When LiHoGe (space group P-62m) is calculated with r2SCAN, the plasma energy is 0.86 eV, the root-mean-square Fermi velocity is 3.82 ×10⁵ m/s, the ρλ is 283 ×10⁻¹⁶ Ω m², the minimum plasma frequency is 0.60 eV, the ħω_p (max) is 1.22 eV and the best-axis ρλ is 162 ×10⁻¹⁶ Ω m².
When cubic TiFe4Sn (space group F-43m, #216) is calculated with r2SCAN, the modulus of rigidity (G) is 82.5 GPa, the Young's modulus is 208 GPa, the ν is 0.26, the calculated density is 7.81 g/cm^3, the bulk modulus of elasticity is 143 GPa and the universal anisotropy factor AU is 0.18.
When orthorhombic Rb2TlCl3 (space group Immm, #71) is calculated with HSE06, the calculated E_gap is 4.9 eV.
When trigonal Bi4GeTe6S (space group P-3m1, #164) is calculated with r²SCAN+rVV10, the per-atom electron population of the occupied Bi(6s) states is 2.0, the occupied Bi 6s band centre relative to the VBM is -10.81 eV, the per-atom electron population of the occupied Bi(6p) states is 2.6, the per-atom electron population of the occupied Ge(4s) states is 1.9, the occupied Ge 4s band centre relative to the VBM is -7.10 eV and the per-atom electron population of the occupied Ge(4p) states is 2.1.
We ran r2SCAN on hexagonal Mn3Al9Ge (space group P63/mmc, #194) and found that its Fermi-level DOS projected onto Mn 3d orbitals (per eV per Mn atom) is 1.03, its Fermi-level DOS projected onto Al 3p orbitals (per eV per Al atom) is 0.23, its Fermi-level DOS projected onto Ge 4s orbitals (per eV per Ge atom) is 0.021 and its Fermi-level DOS projected onto Ge 4p orbitals (per eV per Ge atom) is 0.32.
We ran r²SCAN+rVV10 on 3R-molybdenum diselenide and found that its bulk modulus B0 is 50 GPa. Experimentally, MoSe2 (P63/mmc) has a bulk modulus of 45.7 GPa.
We ran r²SCAN+rVV10 on BaCmAgPo3 (space group Cmcm) and found that its largest sphere-integrated spin magnetic moment is 6.87 μ_B and its relative energy of the lowest-lying non-altermagnetic spin structure (lowest altermagnet taken as zero) is -0.3 meV per magnetic atom.
We ran r2SCAN on monoclinic YMg5Sn6 (space group C2/m, #12) and found that its ratio of absorption cross-section to particle volume for a small sphere suspended in water at wavelengths of 400 to 700 nm is 10 μm²/μm³ and its ratio of absorption cross-section to particle volume for a small sphere suspended in water at wavelengths of 700 to 1350 nm is 3.2 μm²/μm³.
When orthorhombic CsRb2F3 (space group Immm, #71) is calculated with r2SCAN, the b-axis hole effective mass is 0.65 m_0.
When orthorhombic ordered Cs0.5K0.5Fe2S3 (space group Amm2, #38) is calculated with r2SCAN, the energy separation to the next valence band of the same spin is 0.00 eV.
When trigonal FrPbBiCl6 (space group P312, #149) is calculated with r²SCAN+rVV10, the electron eff. mass (ab plane) is 0.70 m_0 and the me*[001] is 1.6 m_0.
We ran r²SCAN+rVV10 on orthorhombic Li3At2Cl (space group Imm2, #44) and found that its energy above the hull (EAH) is 37 meV/atom, its calculated density is 4.46 g/cm^3 and its energy of formation including the spin-orbit interaction is -1.355 eV atom⁻¹.